Computed values

1. vanadium cobalt silicide (V5CoSi2) (P-4m2, #115), +3.6% [110] uniaxial strain: DFT (r2SCAN) D(E) averaged from about 0.2 eV below to about 0.2 eV above EF 0.739 states/eV per atom, σ_uniaxial (tensile > 0) 10.72 GPa